Ru(0001), with a quarter layer of O in hcp hollows (2×2), recoil ejection of O from the surface, kick 25° from the outward normal at a random open azimuth to the O atom, which has 3 O-Ru bonds to the surface and is outermost, 1.01 nm² cell at 0 K by r²SCAN+rVV10 on r²SCAN geometries (remark: the same calculation in r2SCAN missed its lab check on differences between elements' cohesive energies) -> frozen-atom removal energy (to take neutral O far away with every atom frozen) 6.09 eV
initially bare Cu(111), then modified (added O: 4.6 per nm²), recoil ejection of O from the surface, kick along the outward normal to the O atom, which has 3 O-Cu bonds to the surface and is outermost, 0.66 nm² cell at 0 K by r²SCAN+rVV10 on r²SCAN geometries (remark: the same calculation in r2SCAN missed its lab check on differences between elements' cohesive energies) -> frozen-atom removal energy (to take neutral O far away with every atom frozen) 4.87 eV
GaN(0001) with every top Ga capped, three quarters by NH2 and one quarter by NH3, recoil ejection of NH3 from the surface, kick along the outward normal to the group NH3 as a whole, which has 1 N-Ga bond to the surface and whose N lies 0.55 Å below the highest atom, 1.05 nm² cell at 0 K by r²SCAN+rVV10 on r²SCAN geometries (remark: not checked against measurements) -> frozen-atom removal energy (to take neutral NH3 far away with every atom frozen) 2.57 eV
initially bare amorphous HfO2 surface modified by 7.5 added HBr per nm², recoil ejection of Br from the surface, kick along the outward normal to the Br atom, which has no covalent bonds to the surface and lies 2.23 Å below the highest atom, 1.19 nm² cell at 0 K by RPBE on r²SCAN geometries (remark: not checked against measurements; it's an ion on the surface but leaves neutral, so this includes moving an electron; a learned potential made the glass) -> frozen-atom removal energy (to take neutral Br far away with every atom frozen) 4.52 eV